compound & system & theory & remark & d_H–H of the adsorbed species [Å] \\
\hline
H2/Si-terminated CoSi2(111) with an Cl precoverage of 9.9 nm⁻² & surface cell area 1.12 nm² & rev-vdW-DF2 & the surface itself rearranges; the layer rearranges into a lower form than its reference; may include a further rebuilding of the surface & 0.75 \\